Calculated properties

Task: estimate the PET-MAD-S 1.6+D3(BJ) (machine-learned potential) result for ZnSe in #129.
Answer: lowest optical phonon at the zone centre (negative if imaginary) 87.57 cm⁻¹